[r²SCAN] AuZn4 in #87: modulus of elasticity in shear = 20.8 GPa, E-modulus = 58.7 GPa, Poisson ratio = 0.41, ρ_calc = 10.4 g/cm^3, bulk modulus = 110 GPa, universal elastic anisotropy (AU) = 0.58
[r2SCAN+rVV10] Cs4Y3NpSe8 in #166: in-plane (ab) electron effective mass = 0.48 m₀, me* along c = 0.62 m₀
[r²SCAN] Dy2Cu2In in #127: average net Bader charge per Dy atom = 1.45 e, average net Bader charge per Cu atom = -1.08 e, average net Bader charge per In atom = -0.76 e
[r2SCAN+rVV10] C6H2Ag2N2O4 in #78: E_form = -0.35 eV per atom